First-principles data

amorphous In-Ga-Zn-O (In:Ga:Zn = 3:1:2), Zn atom (bonded to 4 O; 2.97 Å from the defect) at an O vacancy holding one H (charge +1; as H on metal; the missing O was bonded to 1 In, 1 Ga and 2 Zn; nearest metals Ga at 1.7 Å, In at 2.2 Å, Zn at 2.9 Å, Zn at 3.0 Å and Zn at 3.0 Å)
functional: r2SCAN
remark: such values missed their lab check; a learned potential made the glass; includes a lasting rearrangement of the glass
nuclear quadrupole coupling constant C_Q of ⁶⁷Zn: 27.7 MHz
EFG asymmetry parameter η: 0.43

amorphous In-Zn-O with In:Zn = 1:1, Zn atom (bonded to 4 O; 3.73 Å from the defect) at interstitial H (charge -1; as a hydroxyl; nearest metals Zn at 2.5 Å, Zn at 2.6 Å, Zn at 2.7 Å, In at 2.8 Å and Zn at 3.0 Å)
functional: HSE06 on r²SCAN geometries
remark: such values missed their lab check; a learned potential made the glass; it may ionize in a larger cell; metals trap two of the electrons, and in HSE06 such forms are almost never as stable as charge +1; includes a lasting rearrangement of the glass
nuclear quadrupole coupling constant C_Q of ⁶⁷Zn: 26.1 MHz

amorphous In-Ga-Zn oxide (In:Ga:Zn = 1:1:2), Zn atom (bonded to 4 O; 3.51 Å from the defect) at interstitial H (charge -1; as a hydroxyl; nearest metals Ga at 2.3 Å, Zn at 2.4 Å, Zn at 2.5 Å, Zn at 2.5 Å and In at 3.1 Å)
functional: r2SCAN
remark: such values missed their lab check; a learned potential made the glass; it may ionize in a larger cell; metals trap two of the electrons, and in HSE06 such forms are almost never as stable as charge +1
nuclear quadrupole coupling constant C_Q of ⁶⁷Zn: 14.6 MHz
EFG asymmetry parameter η: 0.71

low-density amorphous structure of InGaZnO₄ at 5.53 grams per cubic centimetre, Zn atom (with a share of the trapped electrons; neighbours O at 1.92, 1.97 and 2.01 Å; nearest metal In at 2.70 Å; 4.62 Å from the defect) at interstitial H (charge -1; as a hydroxyl; nearest metals In at 2.5 Å, In at 2.7 Å, Ga at 2.9 Å, In at 3.0 Å and Ga at 3.0 Å)
functional: r2SCAN
remark: such values missed their lab check; a learned potential made the glass; it may ionize in a larger cell; metals trap two of the electrons, and in HSE06 such forms are almost never as stable as charge +1
nuclear quadrupole coupling constant C_Q of ⁶⁷Zn: 19.3 MHz
EFG asymmetry parameter η: 0.42

amorphous In-Ga-Zn-O (In:Ga:Zn = 5:1:3), Zn atom (neighbours O at 1.91, 1.98, 2.02 and 2.04 Å; nearest metal Zn at 2.99 Å; 3.75 Å from the defect) at interstitial H (charge +1; as a hydroxyl; nearest metals Zn at 2.4 Å, In at 2.5 Å, In at 2.8 Å, In at 3.0 Å and In at 3.1 Å)
functional: LAK on r²SCAN geometries
remark: such values missed their lab check; a learned potential made the glass
nuclear quadrupole coupling constant C_Q of ⁶⁷Zn: 38.0 MHz
EFG asymmetry parameter η: 0.43

amorphous In-Ga-Zn-O (In:Ga:Zn = 2:1:1), Zn atom (bonded to 4 O; 2.65 Å from the defect) at an O vacancy holding one H (charge -1; as H on metal; the missing O was bonded to 1 Ga and 2 Zn; nearest metals Zn at 1.6 Å, Ga at 1.6 Å, Zn at 2.2 Å, Zn at 2.6 Å and In at 3.3 Å)
functional: r2SCAN
remark: such values missed their lab check; a learned potential made the glass; the structure isn't a minimum in HSE06; it may ionize in a larger cell; metals trap two of the electrons, and in HSE06 such forms are almost never as stable as charge +1
nuclear quadrupole coupling constant C_Q of ⁶⁷Zn: 39.8 MHz
EFG asymmetry parameter η: 0.70

amorphous In-Zn-O with In:Zn = 1:5, Zn atom (bonded to 4 O; 3.38 Å from the defect) at an O vacancy (charge 0; the missing O was bonded to 3 In; nearest metals In at 1.8 Å, In at 1.9 Å, In at 2.3 Å, Zn at 3.1 Å and Zn at 3.2 Å)
functional: r2SCAN
remark: such values missed their lab check; a learned potential made the glass
nuclear quadrupole coupling constant C_Q of ⁶⁷Zn: 25.7 MHz
EFG asymmetry parameter η: 0.36

amorphous In-Ga-Zn-O (In:Ga:Zn = 1:3:6), Zn atom (bonded to 3 O; to 4 O without the defect; 2.37 Å from the defect) at an O vacancy holding one H (charge +1; as H on metal; the missing O was bonded to 1 In, 1 Ga and 2 Zn; nearest metals Ga at 1.9 Å, Zn at 2.0 Å, Zn at 2.4 Å, In at 2.8 Å and Zn at 3.6 Å)
functional: LAK on r²SCAN geometries
remark: such values missed their lab check; a learned potential made the glass
nuclear quadrupole coupling constant C_Q of ⁶⁷Zn: 54.3 MHz

amorphous In-Zn-O with In:Zn = 1:3, Zn atom (bonded to 4 O at 1.94 to 2.08 Å), defect-free, quenched sample 1
functional: r2SCAN
remark: such values missed their lab check; a learned potential made the glass
nuclear quadrupole coupling constant C_Q of ⁶⁷Zn: 29.8 MHz
EFG asymmetry parameter η: 0.66

amorphous In-Ga-Zn-O (In:Ga:Zn = 2:1:2), Zn atom (bonded to 4 O at 1.93 to 2.04 Å), defect-free, quenched sample 2
functional: r2SCAN
remark: such values missed their lab check; a learned potential made the glass
nuclear quadrupole coupling constant C_Q of ⁶⁷Zn: 15.1 MHz
EFG asymmetry parameter η: 0.64

amorphous Ga-Zn oxide (Ga:Zn = 1:5), Zn atom (with a share of the trapped electrons; neighbours O at 1.99, 1.99 and 2.04 Å; nearest metal Ga at 2.41 Å; 4.89 Å from the defect) at an O vacancy holding one H (charge -1; as H on metal; the missing O was bonded to 1 Ga and 2 Zn; nearest metals Zn at 1.8 Å, Zn at 2.1 Å, Zn at 2.7 Å, Zn at 2.7 Å and Ga at 2.9 Å)
functional: HSE06 on r²SCAN geometries
remark: such values missed their lab check; a learned potential made the glass; metals trap two of the electrons, and in HSE06 such forms are almost never as stable as charge +1
nuclear quadrupole coupling constant C_Q of ⁶⁷Zn: -14.3 MHz
EFG asymmetry parameter η: 0.56

amorphous In-Ga-Zn oxide (In:Ga:Zn = 4:2:3), Zn atom (bonded to 4 O at 1.90 to 2.00 Å), defect-free, quenched sample 1
functional: r2SCAN
remark: such values missed their lab check; a learned potential made the glass
nuclear quadrupole coupling constant C_Q of ⁶⁷Zn: 25.8 MHz
EFG asymmetry parameter η: 0.60

amorphous In-Ga-Zn-O (In:Ga:Zn = 1:1:4), Zn atom (bonded to 4 O; 2.55 Å from the defect) at interstitial H (charge +1; as a hydroxyl; nearest metals Zn at 2.3 Å, Zn at 2.5 Å, Zn at 2.5 Å, In at 2.6 Å and Ga at 2.7 Å)
functional: r2SCAN
remark: such values missed their lab check; a learned potential made the glass; the sign means little, as η is near 1
nuclear quadrupole coupling constant C_Q of ⁶⁷Zn: 15.1 MHz
EFG asymmetry parameter η: 0.99

amorphous In-Ga-Zn oxide (In:Ga:Zn = 5:1:6), Zn atom (bonded to 4 O; 3.96 Å from the defect) at an O vacancy (charge 0; the missing O was bonded to 1 In, 1 Ga and 1 Zn; nearest metals Ga at 1.5 Å, Zn at 1.7 Å, In at 2.4 Å, Zn at 3.2 Å and In at 3.7 Å)
functional: HSE06 on r²SCAN geometries
remark: such values missed their lab check; a learned potential made the glass
nuclear quadrupole coupling constant C_Q of ⁶⁷Zn: -19.7 MHz

amorphous In-Ga-Zn-O (In:Ga:Zn = 1:2:1), Zn atom (bonded to 5 O; 3.44 Å from the defect) at an O vacancy holding one H (charge +1; as H on metal; the missing O was bonded to 1 In, 2 Ga and 1 Zn; nearest metals Zn at 1.9 Å, In at 2.0 Å, Ga at 2.4 Å, Ga at 2.9 Å and Ga at 3.2 Å)
functional: r2SCAN
remark: such values missed their lab check; a learned potential made the glass; includes a lasting rearrangement of the glass; the sign means little, as η is near 1
nuclear quadrupole coupling constant C_Q of ⁶⁷Zn: -16.0 MHz
EFG asymmetry parameter η: 0.97

amorphous In-Ga-Zn-O (In:Ga:Zn = 1:4:1), Zn atom (bonded to 5 O; 3.83 Å from the defect) at an O vacancy holding two H (charge 0; as two H on metals; the missing O was bonded to 3 Ga; nearest metals Ga at 1.8 Å, Ga at 2.0 Å, Ga at 2.4 Å, Ga at 2.8 Å and Zn at 3.2 Å)
functional: HSE06 on r²SCAN geometries
remark: such values missed their lab check; a learned potential made the glass
nuclear quadrupole coupling constant C_Q of ⁶⁷Zn: -8.5 MHz